{"compound": "NaZr3N4", "space_group": "Pm-3m", "method": "r²SCAN", "G-modulus [GPa]": 171, "modulus of elasticity in tension [GPa]": 412}
{"compound": "Li4MnNb2O12W", "space_group": "No. 1", "method": "r²SCAN", "G-modulus [GPa]": 90, "modulus of elasticity in tension [GPa]": 222}